Q: What does PBEsol on rescaled r2SCAN geometries give for interstitial C in NbN (P-6m2) (C takes a site of N and pushes that atom out, under 1 bar each of CH4 and H2, if no compound forms) (remark: not checked against measurements)?
A: The base-10 logarithm of the solid solubility of carbon at 100 °C in atoms per matrix atom is -75.6, the base-10 logarithm of the solid solubility of carbon at 400 °C in atoms per matrix atom is -39.5 and the base-10 logarithm of the solid solubility of carbon at 800 °C in atoms per matrix atom is -22.5.